Computed values

zinc-blende CdTe (F-43m) by r²SCANh (remark: of the electrons alone, at long wavelengths) -> refractive index 2.66, birefringence 0.000 [expt.: refractive index 2.69 (at 10000 nm, 298 K)]
ClKO$_4$ (Pnma) by HSEsol (remark: of the electrons alone, at long wavelengths) -> refractive index 1.46, birefringence 0.00296 [expt.: refractive index 1.4717]
Fe$_5$O$_{12}$Y$_3$ garnet, on the r2SCAN+U structure by r²SCAN+U with independent particles and HSE06's gap, at long wavelengths -> refractive index 2.09, birefringence 0.000 [expt.: refractive index 2.22 (single crystal, at 1153 nm)]
cubic BaO$_3$Sn by HSE06+D3 (remark: of the electrons alone, at long wavelengths) -> refractive index 2.01, birefringence 0.000 [expt.: refractive index 1.92 (cubic perovskite, single crystal, at 1800 nm)]
Ba2GdNbO6 (I4/m), on the r2SCAN structure by DFT-HSE06 (remark: on the structure from r²SCAN, of the electrons alone, at long wavelengths) -> refractive index 2.07, birefringence 0.0158
α-GeSe (Pnma) by HSE06+D3 (remark: D3 may have made this false; of the electrons alone, at long wavelengths) -> refractive index 3.59, birefringence 0.163 [expt.: refractive index 4.25 (at 589 nm)]
hexagonal perovskite Ba$_3$MgO$_9$Sb$_2$ by DFT-HSE06 (remark: of the electrons alone, at long wavelengths) -> refractive index 1.88, birefringence 0.0290
triphylite (FeLiO$_4$P), on the r2SCAN+U structure by r²SCAN+U with independent particles and HSE06's gap, at 589 nm -> refractive index 1.72, birefringence 0.0132 [expt.: refractive index 1.696 (triphylite, at 589 nm, least principal value), size of the birefringence 0.008 (triphylite)]
cubic Mg$_2$Si by HSE06+D3 (remark: of the electrons alone, at long wavelengths) -> refractive index 3.53, birefringence 0.000 [expt.: refractive index 4 (at 550 nm, approximate value)]
BaHo$_2$O$_5$Zn (Pnma) by HSE06+D3 (remark: of the electrons alone, at long wavelengths) -> refractive index 2.00, birefringence 0.0160
ferroelectric LiNbO3 (R3c) by revPBE (remark: of the electrons alone, at long wavelengths) -> refractive index 2.26, birefringence 0.0872 [expt.: refractive index 2.286 (single crystal, n0), size of the birefringence 0.09 (single crystal, at 589 nm)]
BiSbSe$_2$Te (R3m), on the r2SCAN+rVV10 structure by r²SCAN+rVV10 with independent particles and HSE06's gap (remark: at long wavelengths) -> refractive index 4.72, birefringence 0.370